First-principles data

formula  space group  case  method  result
La$_3$MgO  Pm-3m  -2% [001] uniaxial strain  OFR2  DOS within ~0.2 eV of E$_F$ 0.781 states/eV per atom
O$_{12}$Sc$_6$U  R-3  -  MACE-MPA-0+D3(BJ) (machine-learned potential)  single-crystal elastic constant C44 79.37 GPa; Hill-averaged Poisson ratio 0.316; v$_L$ (polycrystal) 6.981 km s⁻¹; aggregate shear-wave velocity V$_S$ 3.623 km s⁻¹; elastic Debye temperature θ$_D$ 528.2 K